compound  space group  case  functional  strain perpendicular to the (0001) plane [%]
CoMnP  P$\bar{6}$2m, No. 189  +1.2% (0001) biaxial strain  DFT-PBE  -1.058
ZrTa4C5  R-3m  -1% biaxial strain in the (0001) plane  DFT-PBE  0.703
H$_4$NF  P6$_3$mc, No. 186  +1% (0001) biaxial strain  DFT (LDA)  -1.378
ordered Cd$_{0.4}$Hg$_{0.4}$Zn$_{0.2}$Te  R3m, No. 160  -0.75% (0001) biaxial strain  DFT-PBE  0.542
CdI2-type magnesium bromide  -  +1% (0001) biaxial strain  PBE+D3(BJ)  -0.586
In2GaAlO6  P-6m2  +2% biaxial strain in the (0001) plane  DFT-PBE  -1.820
Si$_5$P$_6$O$_{25}$  R$\bar{3}$, No. 148  +1.2% (0001) biaxial strain  DFT-PBE  -0.727
Cu$_6$Pt  R$\bar{3}$m, No. 166  -3% (0001) biaxial strain  DFT-r2SCAN  2.436